Computed values

When Y8Te3Se3S in R-3m, No. 166 is calculated with r2SCAN+rVV10, the resistivity times mean free path along worst axis is 72.0 ×10⁻¹⁶ Ω m². We ran r²SCAN on Rh4Mg3As in I4/mmm, No. 139 and found that its resistivity times mean free path along worst axis is 24.8 ×10⁻¹⁶ Ω m². We ran r²SCAN on hcp dysprosium in P6_3/mmc, No. 194 and found that its resistivity times mean free path along worst axis is 20.2 ×10⁻¹⁶ Ω m² and its spin polarisation of current is 3 %. When La2PdSb2 in P63mc is calculated with r2SCAN+rVV10, the resistivity times mean free path along worst axis is 454 ×10⁻¹⁶ Ω m².